When Sn5In6 (#139) is calculated with r²SCAN, the bulk modulus is 47 GPa.
When Zn2NiTi (#225) is calculated with r²SCAN, the RMS Fermi velocity vF,rms is 3.10 10⁵ m/s, the plasma energy along the a direction is 3.07 eV, the b-axis plasma frequency is 3.07 eV and the plasma frequency along the c axis is 3.07 eV.
When GaInPtCa2As3 (#187) is calculated with r2SCAN+rVV10, the magnetic moment is 0.0 μB/atom.
We ran Boltzmann equation in r2SCAN+U, with O's mass set to 63.5 on cupric oxide (#131) (temperature: 300, mass of: O, mass: 63.5) (remark: without scattering by spins) and found that its κph along b (300 K, Peierls–Boltzmann equation, r²SCAN+U, mass substitution on one element) is 41.73 W/(m·K) and its κph ∥ c (300 K, phonon BTE, r2SCAN+U, mass of one atomic species changed) is 21.01 W/(m·K).
We ran r²SCAN on LiNiSi (Pnma) and found that its magnetic moment is 0.0 μB/atom.
When HfScBiSrO6 (#7) (temperature: 300) is calculated with HSE, the HSE06 lattice thermal conductivity along the most conductive direction at 300 K is 2.06 W/(m·K), the orientation-averaged phonon thermal conductivity at 300 K excluding phonon-isotope scattering (BTE with the HSE06 hybrid functional) is 1.81 W/(m·K), the relative contribution of four-phonon processes to the scattering of heat-carrying modes at 300 K, from the Boltzmann transport equation with HSE06 is 14.1 %, the phonon mean-free-path at a normalised accumulated thermal conductivity of 0.5 at 300 K (Peierls–Boltzmann equation, HSE06) is 39.0 nm, the κph(300 K) along a from HSE06 Boltzmann transport calculations is 1.99 W/(m·K) and the bb component of the lattice thermal conductivity tensor at 300 K (BTE with HSE06 force constants) is 1.62 W/(m·K).
When the (0001) surface plane of ordered Zr0.5Ti0.5Cl (#160) is calculated with r2SCAN+rVV10, the γ_surf is 0.1 J m-2.
We ran r²SCAN on InAgZr (#216) and found that its density is 7.70 g/cm^3 and its E_coh is 3.81 eV per atom.
We ran r2SCAN, for the best-conducting or the mean polarisation on Pt2Na2Ge (#15) and found that its lowest plasmon energy (best-conducting or mean polarization) is 10.59 eV.
When CuCaOI2 (#164) is calculated with r2SCAN+rVV10, the volume is 25 Å³ per atom.
We ran Boltzmann equation in PET-MAD, on a structure that the potential relaxed and DFT didn't on ZrAl3ZnN5 (#156) (temperature: 300) and found that its relative weight of the Wigner coherence term in κ_lat at 300 K (BTE with an ML interatomic potential) is 1.38 %, its τ_4ph⁻¹/τ_tot⁻¹ for heat-carrying phonons at T = 300 K (machine-learned potential, Boltzmann equation) is 4.7 %, its Λ at κ_cum/κL = 0.5 (MLP-based phonon BTE, 300 K) is 40.1 nm, its a-axis lattice thermal conductivity at 300 K (BTE, machine-learned potential) is 39.48 W/(m·K), its κph,b (300 K, MLIP + BTE) is 39.48 W/(m·K) and its MLIP-based BTE lattice thermal conductivity along c at 300 K is 11.52 W/(m·K).
We ran DD-RSH-CAM with spin-orbit coupling on Zn3BeAl8O16 (P63mc) and found that its calculated difference between the lowest direct and fundamental band gaps (E_dir − Eg) in DD-RSH-CAM is 0.00 eV.
When Li2SiS3 (#36) is calculated with r²SCAN, the shear modulus of elasticity is 19 GPa and the modulus of elasticity in tension is 49 GPa.
When tin selenohypodiphosphate (#148) (temperature: 600, bands: hse06, carriers: holes, doping: 19) is calculated with strained cells' stresses (r2SCAN+rVV10), the P-wave modulus (AMSET input) is 32 GPa.
We ran r²SCAN on the (111) surface plane of Sn4Pt4HfLu3 (#121) and found that its γ_surf is 1.5 J m-2.
When Au3AsS3 (P-3m1) is calculated with perturbation theory (r2SCAN), the AMSET input high-frequency relative permittivity is 5.7.